According to transition-state theory on RPBE with r²SCAN+rVV10's prefactor, an adsorbed Pb monomer on clean NiSi(010) (Miller indices referred to the Pnma cell with shortest edge b) (remark: the same calculation in r2SCAN+rVV10 missed its lab check on barriers; probably depends on the cell's size; the thin slab distorts; the surface is metastable, as it has a lower form) has an adatom hop rate per path along the second-easiest diffusion direction at 25 °C of 360 s⁻¹, an adatom hop rate per path along the second-easiest diffusion direction at 100 °C of 31000 s⁻¹, an adatom hop rate per path along the second-easiest diffusion direction at 250 °C of 5e+06 s⁻¹ and an adatom hop rate per path along the second-easiest diffusion direction at 400 °C of 8.4e+07 s⁻¹.

According to transition-state theory on HSE06//r²SCAN+rVV10 with r²SCAN+rVV10's prefactor, a single Ag adatom on hydroxylated α-Al2O3(0001), with 15.3 bridging OH per nm² (remark: the same calculation in r2SCAN+rVV10 missed its lab check on barriers) has an adatom hop rate per path along the second-easiest diffusion direction at 25 °C of 2.6e+08 s⁻¹, an adatom hop rate per path along the second-easiest diffusion direction at 100 °C of 1.5e+09 s⁻¹, an adatom hop rate per path along the second-easiest diffusion direction at 250 °C of 1.1e+10 s⁻¹ and an adatom hop rate per path along the second-easiest diffusion direction at 400 °C of 3.3e+10 s⁻¹.

At the transition-state theory on RPBE with r²SCAN+rVV10's prefactor level, an individual Zr atom on the (110) surface of Al (remark: the same calculation in r2SCAN+rVV10 missed its lab check on barriers; the adatom is metastable, as it's lower once it enters or rearranges the surface) shows an adatom hop rate per path along the second-easiest diffusion direction at 25 °C of 1.4e-19 s⁻¹, an adatom hop rate per path along the second-easiest diffusion direction at 100 °C of 2.8e-13 s⁻¹, an adatom hop rate per path along the second-easiest diffusion direction at 250 °C of 4.4e-06 s⁻¹ and an adatom hop rate per path along the second-easiest diffusion direction at 400 °C of 0.042 s⁻¹.

According to transition-state theory on PBEsol with r²SCAN+rVV10's prefactor, a single Sn adatom on clean InAs(110) (remark: the same calculation in r2SCAN+rVV10 missed its lab check on barriers; the adatom is metastable, as it's lower once it enters or rearranges the surface) has an adatom hop rate per path along the second-easiest diffusion direction at 25 °C of 0.00065 s⁻¹, an adatom hop rate per path along the second-easiest diffusion direction at 100 °C of 0.79 s⁻¹, an adatom hop rate per path along the second-easiest diffusion direction at 250 °C of 2600 s⁻¹ and an adatom hop rate per path along the second-easiest diffusion direction at 400 °C of 240000 s⁻¹.